* Mg3ZnSeS2Te (Pmm2): r²SCAN electron effective mass m* 0.25 m_e
* K2AgBr5 (I4mm): GGA-PBEsol (remark: doubtful: the gap is so narrow that the bands may be inverted) electron effective mass m* 0.32 m_e
* InGa$_2$Al$_2$N$_5$ (I4mm): r²SCAN electron effective mass m* 0.56 m_e
* CsRbBr$_2$F$_2$ (Cmcm): r²SCAN electron effective mass m* 1.42 m_e
* Na$_6$H$_2$Cl$_3$F (Cm): HSEsol electron effective mass m* 0.48 m_e
* YScInN$_3$ (P4/nmm): LDA electron effective mass m* 0.34 m_e
* LiMgInO$_3$ (Imm2): MGGAC electron effective mass m* 0.34 m_e
* ordered Cs1.5Rb0.5KSb (P3m1, trigonal): r²SCAN electron effective mass m* 0.19 m_e
* Li3CuCl4 (R3m): HLE16 electron effective mass m* 0.70 m_e
* ordered Sn$_{0.625}$Ge$_{0.375}$O (Pmm2): TM (remark: doubtful: the gap is so narrow that the bands may be inverted) electron effective mass m* 0.23 m_e
* Cd$_4$TeSe$_2$S (Cm): HSE06 electron effective mass m* 0.12 m_e
* Cs3Na5Te8 (Cm): SG4 (remark: doubtful: the cells may differ in a second way, such as a distortion that only some of them made, so their differences needn't come from the stated change) electron effective mass m* 0.35 m_e
* Pb$_3$CdSSe$_3$ (Imm2), sheet, 2-layer-thick film: rVV10 (remark: doubtful) electron effective mass m* 0.25 m_e
* MgPb$_3$S$_3$Se (Cm): GGA-PBEsol electron effective mass m* 0.23 m_e
* Sc$_2$S$_2$BrI (Pmm2): rVV10 (remark: doubtful) electron effective mass m* 1.87 m_e
* RbNaSe (P4/nmm): PBEsol+D3(BJ) electron effective mass m* 0.23 m_e
* Cs$_2$SnZn$_2$Te$_4$ (C2/m): r²SCAN (remark: doubtful) electron effective mass m* 0.35 m_e
* ordered GaTe$_{0.5}$Se$_{0.5}$ (P6$_3$mc), sheet, 2-layer-thick film: HLE16 electron effective mass m* 0.22 m_e
* HgZn$_2$Se$_2$Te (P3m1): r2SCAN+rVV10 electron effective mass m* 0.05 m_e
* Rb2IBrF2 (Cmcm): GGA-PBEsol electron effective mass m* 0.81 m_e
* MgBe$_2$Te$_3$ (Cc): GGA-PBEsol electron effective mass m* 0.36 m_e
* MgZn$_2$Hg$_2$Se$_2$Te$_3$ (P1): r²SCAN electron effective mass m* 0.08 m_e
* ordered Hg$_{0.5}$Zn$_{0.5}$S (I$\bar{4}$2d): rMS-RPBEl electron effective mass m* 0.10 m_e
* Hg$_2$MgZnSe$_4$ (I$\bar{4}$): GGA-PBEsol electron effective mass m* 0.04 m_e